{"formula": "HfIrSi4Ti2", "sg": "Pm", "case": "-1.2% biaxial strain in the (001) plane", "xc": "r²SCAN", "longest distance from Hf to its first shell of neighbours [Å]": 2.799, "strain normal to the (001) plane [%]": 1.679}
{"formula": "HfRu4Si4Sr", "sg": "C2/m", "case": "-1.6% biaxial strain in the (010) plane", "xc": "PBEsol", "longest distance from Hf to its first shell of neighbours [Å]": 3.440, "strain normal to the (010) plane [%]": 1.461}
{"formula": "ordered Hf0.5Zr0.5Si", "sg": "P21/c", "case": "-3% uniaxial strain along [001]", "xc": "PBEsol", "longest distance from Hf to its first shell of neighbours [Å]": 2.886, "mean transverse strain [%]": 0.885}
{"formula": "ordered Hf0.25Zr0.25Ti0.5O2", "sg": "C222", "case": "+1.5% uniaxial strain along [010]", "xc": "r²SCAN", "longest distance from Hf to its first shell of neighbours [Å]": 2.161, "mean transverse strain [%]": -0.465}
{"formula": "Hf3ZrO8", "sg": "Amm2", "case": "+1.5% biaxial strain in the (001) plane", "xc": "PBE", "longest distance from Hf to its first shell of neighbours [Å]": 2.080, "strain normal to the (001) plane [%]": -0.555}
{"formula": "AlC4Hf2Ti", "sg": "Pmmm", "case": "-0.5% uniaxial strain along [100]", "xc": "LDA", "longest distance from Hf to its first shell of neighbours [Å]": 2.240, "mean transverse strain [%]": 0.122}
{"formula": "HfNb3Si4", "sg": "Pm", "case": "+2.4% uniaxial strain along [100]", "xc": "PBE", "longest distance from Hf to its first shell of neighbours [Å]": 2.867, "mean transverse strain [%]": -0.683}
{"formula": "HfO6Pb2Sn", "sg": "Pmm2", "case": "-2% biaxial strain in the (010) plane", "xc": "r²SCAN", "longest distance from Hf to its first shell of neighbours [Å]": 2.124, "strain normal to the (010) plane [%]": 1.518}